First-principles data

compound; space group; case; theory; remark; result
CsRbS; F-43m; -; DFT (r2SCAN); -; volume 43 Å³ per atom
Pd2Si; P4/nmm; -; hybrid DFT (HSE06); -; density of states within about 0.4 eV of the Fermi level 0.115 states/eV per atom
LaCoNiAs2; I-4m2; -1% [001] uniaxial strain; MACE-MPA-0 (machine-learned potential); without LO-TO splitting; highest zone-center phonon frequency 231 cm⁻¹
BaCuSn2; R-3m; -; DFT (r2SCAN); -; formation energy -0.4 eV per atom
HfTiMnAu; P4mm; -; DFT (PBEsol); -; calculated band gap 0.0 eV
Ag2CdSnSeSTe2; Cm; -; DFT (r2SCAN); -; "density 5.645 g/cm³; mean distance to the nearest neighbour 2.589 Å; lattice constant a 8.575 Å; lattice constant b 8.908 Å; lattice constant c 7.575 Å; β of the conventional cell 124.2 °"
CdSn2Se2Te; P3m1; -1.5% biaxial strain parallel to (0001); DFT (PBEsol); -; lowest optical phonon at the zone centre (negative if imaginary) 59.87 cm⁻¹
SiTe2; Ibam; -1.5% biaxial strain parallel to (001); HSE06+D3(BJ); doubtful: the gap is so narrow that the bands may be crossed or inverted; calculated band gap 0.1 eV
TiCu; Pmma; -; optB86b-vdW; -; "density of states within about 0.2 eV of the Fermi level 1.063 states/eV per atom; mean Fermi velocity 2.859 10⁵ m/s; spin polarisation near the Fermi level 0.86 %; largest spin moment on one atom 0.183 μB"
ScGaN2; R-3m; at 2.5 GPa; PET-OMat-S (machine-learned potential); -; volume 11 Å³ per atom
Mg2Cd2HgTe5; R3m; -1.2% biaxial strain parallel to (0001); GW (G₀W₀@r2SCAN); -; calculated band gap 1.5 eV
Sc2GeS; R-3m; -; DFT (PBEsol); -; volume 19 Å³ per atom